RPBE at r2SCAN's lattice run on zinc-blende ZnS, H–Cl complex (H_i–Cl_S), orthorhombic C_2v center, charge q = 0 finished: mean distance from H to 2 Zn neighbours (for the defect's H, 64-site cell, one k-point) = 1.705 Å, mean distance from Cl to 2 Zn neighbours (for the defect's Cl, 64-site cell, one k-point) = 2.371 Å